According to r2SCAN, Y₂Hf₂O₅S₂ (I4/mmm) has an εs of 15. According to r2SCAN, SrHf(AsO₄)₂ (C2/m) (remark: has imaginary modes) has an electronic contribution to the dielectric constant of 3.06, a n of 1.75, a n_max − n_min of 0.022, a reflectivity below the band gap of 0.074, an αel of 17.3 Å³ per formula unit and a highest polar LO phonon frequency of 956 cm⁻¹. According to r2SCAN and r2SCAN+rVV10, SrY₂Se₄ (Pnma) has an electronic contribution to the dielectric constant of 6.21, an ionic dielectric constant of 9.35, a n of 2.49, a n_max − n_min of 0.072, a reflectivity below the band gap of 0.183 and an αel of 29.2 Å³ per formula unit. According to r2SCAN+U, SrCaMnGaO₅ (C2) (for T = 600 K) has a percentage ratio of third-order to harmonic forces under classical thermal sampling of 24, a % of heat-carrying phonon scattering from 4ph processes of 11 and a percent of lattice heat conduction due to interband phonon tunneling of 36. According to r2SCAN, Hf2Ge (I4/mcm) has a S11 + S12 at 0 K of 3.43 1/TPa, a compliance coefficient S13 (0 K) of -1.05 1/TPa and a compliance coefficient S33 (0 K) of 4.51 1/TPa. At the r2SCAN + SOC level, holes in ilmenite NaSbO3 (R-3) (remark: The holes are so heavy that they may hop rather than move in bands, which the calculation assumes) shows a thermoelectric power at 600 K and a carrier density of 1e+18 cm⁻³ of 898 μV/K, a thermoelectric power at 600 K and a carrier density of 1e+19 cm⁻³ of 700 μV/K, a thermoelectric power at 600 K and a carrier density of 1e+20 cm⁻³ of 502 μV/K and a thermoelectric power at 600 K and a carrier density of 1e+21 cm⁻³ of 304 μV/K. According to r2SCAN+rVV10, half-Heusler NdPdBi (for T = 300 K) has a κL of 5.2 W m⁻¹ K⁻¹, a lattice thermal conductivity κl in the absence of isotopic disorder of 5.3 W m⁻¹ K⁻¹, a κph with boundary scattering for 100 nm grains of 3.5 W m⁻¹ K⁻¹, a phonon thermal diffusivity of 3.4 mm²/s, a volumetric heat capacity at constant volume of 1.55 MJ/(m³ K) and an anharmonic phonon linewidth as a percentage of phonon frequency (weighted by heat capacity) of 0.88. At the r2SCAN + SOC level, electrons in C10H18CaO5 (P-1) (remark: The electrons are so heavy that they may hop rather than move in bands, which the calculation assumes) shows a max. power factor/τ (T = 300 K) of 2.9 ×10¹⁰ W/(m K² s), a max. power factor/τ (T = 600 K) of 3.0 ×10¹⁰ W/(m K² s) and a max. power factor/τ (T = 900 K) of 2.7 ×10¹⁰ W/(m K² s). According to HSE06 + SOC, electrons in the conduction band of CaMgNiH₄ (P2₁3) has a thermoelectric power at 900 K and a carrier density of 1e+18 cm⁻³ of -818 μV/K, a thermoelectric power at 900 K and a carrier density of 1e+19 cm⁻³ of -620 μV/K, a thermoelectric power at 900 K and a carrier density of 1e+20 cm⁻³ of -422 μV/K and a thermoelectric power at 900 K and a carrier density of 1e+21 cm⁻³ of -226 μV/K. According to r2SCAN+U, BaCrF₅ (P2₁2₁2₁) has an average vibrational frequency of the barium atoms of 95 cm⁻¹, an average vibrational frequency of the chromium atoms of 345 cm⁻¹ and an average vibrational frequency of the fluorine atoms of 296 cm⁻¹. At the r2SCAN+U+rVV10 level, CaPbMnCl₆ (P3̄1c) shows an average vibrational frequency of the calcium atoms of 188 cm⁻¹, an average vibrational frequency of the lead atoms of 62 cm⁻¹, an average vibrational frequency of the manganese atoms of 147 cm⁻¹ and an average vibrational frequency of the chlorine atoms of 147 cm⁻¹. At the r2SCAN level, Na₂PtS₂ (Cmc2₁) (remark: signs depend on the cell's orientation) shows an ionic contribution to the clamped EO tensor element r51 of -0.64 pm/V, an ionic contribution to the clamped EO tensor element r33 of 2.95 pm/V, an ionic contribution to the clamped EO tensor element r23 of -1.57 pm/V, an ionic contribution to the clamped EO tensor element r13 of 0.04 pm/V and an ionic contribution to the clamped EO tensor element r42 of -0.06 pm/V. According to PBEsol, WMn₂B₄ (Immm) has a minority-spin electron-phonon coupling constant λ of 0.48 and a transport EPC parameter in the minority spin channel of 0.51. At the r2SCAN level, Sc2Ti2O7 (C2/m) (at 600 K) shows a percentage ratio of third-order to harmonic forces under classical thermal sampling of 21, a % of heat-carrying phonon scattering from 4ph processes of 21 and a percent of lattice heat conduction due to interband phonon tunneling of 24. According to r2SCAN + SOC, holes in KNaSO4 (P-3m1) (remark: The holes are so heavy that they may hop rather than move in bands, which the calculation assumes) has a thermoelectric power at 900 K and a carrier density of 1e+18 cm⁻³ of 898 μV/K, a thermoelectric power at 900 K and a carrier density of 1e+19 cm⁻³ of 700 μV/K, a thermoelectric power at 900 K and a carrier density of 1e+20 cm⁻³ of 501 μV/K and a thermoelectric power at 900 K and a carrier density of 1e+21 cm⁻³ of 303 μV/K. At the HSE06 + SOC level, ordered GeTe₀.₈₇₅Se₀.₁₂₅ (R3m) shows a Seebeck coefficient along a at zero doping and T = 300 K of 529 μV/K, a Seebeck coefficient along a at zero doping and T = 600 K of 337 μV/K, a Seebeck coefficient along a at zero doping and T = 900 K of 229 μV/K, a thermopower S (undoped, c direction, 300 K) of -379 μV/K, a thermopower S (undoped, c direction, 600 K) of -170 μV/K and a thermopower S (undoped, c direction, 900 K) of -103 μV/K.